Simulation summary

C in bcc W at the Σ = 3 symmetric tilt boundary, GB plane (112), rotation axis [1-10], one segregated atom for every 0.74 nm² of boundary
functional: RPBE
remark: the same calculation in r2SCAN missed its lab check
segregation energy from an interstitial site in bulk W (negative if bound) (most stable site): -1.56 eV